Simulation summary

Within rev-vdW-DF2, AlF on Al/Ni-terminated NiAl(110) is found to have a shortest Al-Ni distance (adsorbate Al, surface Ni) of 2.35 angstrom, a shortest aluminum-aluminum bond from adsorbate to surface of 2.79 angstrom and an intra-adsorbate Al–F bond length of 1.66 angstrom.
adsorbed AlH3 on Ni(111) was studied in rev-vdW-DF2, where its shortest Al-Ni distance (adsorbate Al, surface Ni) equals 2.32 angstrom, its shortest H-Ni distance (adsorbate H, surface Ni) equals 1.60 angstrom and its intra-adsorbate Al–H bond length equals 1.77 angstrom.